First-principles data

| Crystal | Symmetry | Theory | Density of states at the Fermi level [per eV per atom] |
|---|---|---|---|
| Sc$_{8}$PdCu$_{2}$ | C2/m | r²SCAN | 0.60 |
| Ba$_{2}$Au$_{4}$Ge$_{5}$ | Fmmm | r²SCAN | 0.50 |